Simulation summary

formula	space group	case	method	remark	result
InAlN2	P3m1	-	DFT (PBEsol)	-	lattice constant a 3.312 Å; lattice constant c 16.30 Å; density 5.464 g/cm³; mean distance to the nearest neighbour 1.966 Å
TiCrP	No. 189	at 20 GPa	rSCAN	-	density of states within about 0.2 eV of the Fermi level 0.441 states/eV per atom
CuInC2O6	R-3	+2.25% biaxial strain in the (0001) plane	DFT (PBE)	-	volume 11.1 Å³/atom
LiAg2Al	Pm-3m	-	PET-MAD-S 1.6 (machine-learned potential)	-	bulk modulus 72 GPa
Ru2CoNiSi8	No. 99	-	RPBE	-	density of states within about 0.4 eV of the Fermi level 0.409 states/eV per atom
GaScBN3	No. 156	-	DFT (PBE)	-	calculated smallest direct gap 2.737 eV
Li6CuGa	No. 187	-	r2SCAN meta-GGA	doubtful	volume 15.5 Å³/atom
KYTi2O6	No. 123	-	DFT (PBE)	-	volume 11.8 Å³/atom
IrNiGe2	No. 31	+1% biaxial strain in the (001) plane	DFT (PBE)	-	volume 15.2 Å³/atom
Sn2GeSeTe2	No. 156	+1% biaxial strain in the (0001) plane	DFT-LDA	-	energy relative to the unstrained cell 1.399 meV/atom; mean in-plane stress, positive in tension 0.811 GPa
Ba2ZrTiO6	P4mm	-1% uniaxial strain along [100]	DFT-LDA	-	energy relative to the unstrained cell 1.137 meV/atom; uniaxial stress, positive in tension -2.743 GPa
YScN2	C2/m	+1.6% uniaxial strain along [100]	DFT (PBEsol)	-	energy relative to the unstrained cell 3.265 meV/atom; uniaxial stress, positive in tension 5.282 GPa
MnTi2SnO6	R3	-1% biaxial strain in the (0001) plane	DFT (PBEsol)	-	strain normal to the (0001) plane 0.979 %
cubic antiperovskite Sr3PbO	-	-	r2SCAN meta-GGA	-	formation energy -1.68 eV/atom
Mg2CdPb	No. 25	-3% biaxial strain in the (100) plane, other dimensions held	DFT (PBE)	doubtful	energy relative to the unstrained cell 13.75 meV/atom
Ru2NiAl3	No. 65	-1.5% biaxial strain in the (001) plane	DFT (PBE)	doubtful: the average over energy may be far from the value at the Fermi level itself, and can even change the other way	density of states within about 0.2 eV of the Fermi level 0.240 states/eV per atom
GeHf2N4	Pm	-	GLLB-SC	-	hole mass (harmonic mean over directions) 2.325 m_e
ordered Mg0.5Zn0.5O	No. 122	-	DFT (PBE)	-	static dielectric constant 7.7
In2GeSiO7	Cm	-2.4% biaxial strain in the (010) plane	DFT (PBE)	-	lattice constant a 6.560 Å; lattice constant b 9.106 Å; lattice constant c 4.771 Å; density 5.281 g/cm³; mean distance to the nearest neighbour 1.771 Å; shortest distance from O to its first shell of neighbours 1.610 Å
ordered Ge0.75Si0.25	No. 156	+1.8% shear strain between [1-100] and [0001]	DFT (PBEsol)	doubtful: the gap is so narrow that the bands may be crossed or inverted	calculated smallest direct gap 0.049 eV
LiAgCl2	No. 166	+1.6% uniaxial strain along [1-100]	DFT (PBEsol)	-	lowest optical phonon at the zone centre (negative if imaginary) 79.09 cm⁻¹
Mo2SSe3	P3m1	-	GFN1-xTB (tight binding)	doubtful: it relaxed to a cell whose proportions differ from the given one's by over 8%	volume 19.6 Å³/atom
Sc2TaVO8	No. 82	+3% biaxial strain in the (001) plane	AM05	-	calculated band gap 2.47 eV
SrTi2SnO6	No. 123	-	DFT (PBEsol)	-	volume 11.8 Å³/atom
GaB2PAs2	No. 156	-	DFT-LDA	-	density of states within about 0.2 eV of the Fermi level 0.111 states/eV per atom
WMoN	No. 160	on the lattice of TaMoN	DFT (PBE)	-	density of states within about 0.2 eV of the Fermi level 0.604 states/eV per atom; mean Fermi velocity 3.718 10⁵ m/s; Drude plasma energy (mean over directions) 4.322 eV; Drude plasma energy (in the basal plane) 4.622 eV; Drude plasma energy (along c) 3.649 eV; resistivity times mean free path, ρλ (mean over directions) 11.06 10⁻¹⁶ Ω m²
HfPtSe2Te2	No. 10	at 2 GPa	r2SCAN+D3(BJ)	-	lattice constant a 6.305 Å; lattice constant b 3.807 Å; lattice constant c 6.644 Å; density 8.681 g/cm³; mean distance to the nearest neighbour 2.624 Å; shortest distance from Se to its first shell of neighbours 2.560 Å
ordered SnTe1.5S0.5	No. 8	+3% biaxial strain in the (010) plane, other dimensions held	r2SCAN+D3(BJ)	-	mean distance to the nearest neighbour 2.812 Å; shortest distance from Te to its first shell of neighbours 2.916 Å; longest distance from Te to its first shell of neighbours 3.989 Å
MgAu4Sn	F-43m	on the lattice of MgCu4Sn	DFT (PBEsol)	-	density of states within about 0.2 eV of the Fermi level 0.223 states/eV per atom
FeNiSe2	No. 164	-	DFT (PBE)	-	calculated band gap 0.00 eV
NbWS4	-	two-dimensional crystal, +4% biaxial strain in its plane	DFT (PBEsol)	-	density of states within about 0.2 eV of the Fermi level 0.389 states/eV per atom; energy relative to the unstrained cell 44.73 meV/atom; mean in-plane stress, positive in tension 5.624 N/m
monoclinic Cr3Te4	-	spins alternating (010) planes	DFT (PBE)	doubtful: it includes the strain energy of another functional's geometry	energy relative to the ferromagnetic start 148.4 meV per Cr atom